First-principles data

Pb4SnSe5 (C2/m) by HSE06 -> cell volume per atom 29.0 A^3/atom
monoclinic Co2NiSi3P6 (C2, No. 5) by r2SCAN (remark: without LO-TO splitting) -> top zone-centre optical mode 525 cm^-1
orthorhombic B4P2AsSb (Amm2, No. 38), pressure: 5 GPa by HSE06 -> calculated VBM–CBM gap 1.25 eV
Re2CoSn3 (Cmmm), on the lattice of Mn2CoSn3 by r2SCAN -> mean distance to the closest neighbouring atom 2.704 angstrom, average Re-site bond length (10 nearest neighbors) 2.741 angstrom
tetragonal BaMg4Ge2Si (P4/mmm, No. 123) by HSE06 (remark: without LO-TO splitting) -> top zone-centre optical mode 317 cm^-1
BeZn3SeTe3 (Amm2) by PET-MAD-S 1.6 (machine-learned potential) (remark: without LO-TO splitting) -> top zone-centre optical mode 441 cm^-1
trigonal In3AsSb2 (P-3m1, No. 164) by OFR2 -> density of states within about 0.2 eV of the Fermi energy 0.552 states/eV per atom
rhombohedral HgGa2Se2 (R-3m, No. 166) by WC -> calculated VBM–CBM gap 1.29 eV
CdY3C (Pm-3m), on the lattice of MgY3C by PBEsol -> directionally averaged bare plasma frequency 2.166 eV, ρ0λ averaged over transport directions 14.34 10⁻¹⁶ Ω m²
In2PbBi2 (C2/m) by PBEsol -> average Pb-site bond length (9 nearest neighbors) 3.386 angstrom
tetragonal CaZnGeS4 (I-4, No. 82) by PBEsol -> formation energy per atom -0.99 eV atom⁻¹
orthorhombic MnNiIrPt (Pmmm, No. 47) by PBEsol (remark: without LO-TO splitting) -> top zone-centre optical mode 250 cm^-1
tetragonal HfZr3Pd2 (P4mm, No. 99), pressure: 2 GPa by SevenNet-0 (machine-learned potential) -> cell volume per atom 19.8 A^3/atom
orthorhombic PbSn3S4 (Cmmm, No. 65) by PBEsol -> frequency of the lowest Γ-point optical mode (negative values denote imaginary frequencies) -78.11 cm^-1
trigonal InAl5As6 (P3m1, No. 156) by HSE06 -> cell volume per atom 23.7 A^3/atom
monoclinic Ba4P2IBr (P2/m, No. 10) by mTASK (remark: doubtful) -> effective mass of electrons 0.54 m_0